* V$_6$GaSi (vanadium gallium silicide) (Pm$\bar{3}$): DFT (r2SCAN) energy of formation -0.4 eV per atom
* KNaPb$_2$ intermetallic (R$\bar{3}$m): r²SCAN+rVV10 energy of formation -0.2 eV per atom
* LaBiO$_3$ (lanthanum bismuth oxide) (P3m1): DFT (r2SCAN) energy of formation -2.5 eV per atom
* Rb$_2$HgF$_4$ (rubidium mercury fluoride) (I4/mmm): r²SCAN+rVV10 energy of formation -2.4 eV per atom
* LiRuCuSi (P4/nmm): DFT-PBEsol energy of formation -0.4 eV per atom
* NbOBrCl (C2): r²SCAN+rVV10 energy of formation -1.9 eV per atom
* ScHf$_2$P (scandium hafnium phosphide) (Pnma): DFT (r2SCAN) energy of formation -0.8 eV per atom
* MgSnN$_2$ (magnesium tin nitride) (Pmc2$_1$): hybrid DFT (HSE06) energy of formation -0.4 eV per atom